First-principles data

| formula | case | method | remark | result |
|---|---|---|---|---|
| amorphous In-Ga-Zn-O (In:Ga:Zn = 4:2:3) | O atom (bonded to 1 In and 3 Zn at 1.98 to 2.16 Å), no defects, quench #4 | r²SCAN with semicore states | such values missed their lab check; a learned potential made the glass; the sign means little, as η is near 1 | quadrupole coupling C_Q of ¹⁷O 2.27 MHz |
| non-crystalline InGaZnO4 formed by cooling at 270 kelvin per picosecond | O atom (bonded to 1 In and 2 Ga at 1.87 to 2.15 Å), no defects, quench #8 | LAK on r²SCAN geometries | such values missed their lab check; a learned potential made the glass | quadrupole coupling C_Q of ¹⁷O 5.33 MHz |
| amorphous In-Ga-Zn oxide (In:Ga:Zn = 5:1:6) | O atom (bonded to 1 In and 3 Zn at 1.94 to 2.05 Å), defect-free, quenched sample 4 | DFT (r2SCAN) | such values missed their lab check; a learned potential made the glass | quadrupole coupling C_Q of ¹⁷O -3.51 MHz; field-gradient asymmetry η 0.57 |
| amorphous In-Ga-Zn oxide (In:Ga:Zn = 4:1:1) | O atom (bonded to 1 In, 1 Ga and 2 Zn; 3.58 Å from the defect) at an O vacancy (charge 0; the missing O was bonded to 3 In and 1 Zn; nearest metals In at 1.9 Å, In at 2.0 Å, In at 2.4 Å, Zn at 2.7 Å and Ga at 3.6 Å) | LAK on r²SCAN geometries | such values missed their lab check; a learned potential made the glass; it may ionize in a larger cell | quadrupole coupling C_Q of ¹⁷O -2.89 MHz |